Computed values

Compound	Symmetry	Functional	Volume per atom [Å³ per atom]
In3GaTe3S	Cm, No. 8	rev-vdW-DF2	32.3